Computed values

r2SCAN run on CsCd(NO₂)₃ (No. 146) finished: density ρ = 3.93 g/cm3, energy relative to the most stable decomposition products = 101 meV per atom, energy of cohesion = 3.73 eV/atom
r2SCAN+rVV10 run on LiVWO6 (R3) finished: density ρ = 5.81 g/cm3, energy relative to the most stable decomposition products = 36 meV per atom, energy of cohesion = 5.98 eV/atom
r2SCAN+rVV10 run on Rb3TaO4 (Pnma) finished: density ρ = 4.81 g/cm3, energy relative to the most stable decomposition products = -82 meV per atom, energy of cohesion = 5.23 eV/atom
r2SCAN+rVV10 run on ordered Ta₀.₅Nb₀.₅NCl (No. 25) finished: density ρ = 5.93 g/cm3, energy relative to the most stable decomposition products = 67 meV per atom, energy of cohesion = 5.97 eV/atom, Fermi-level density of states = 0.26 per eV per atom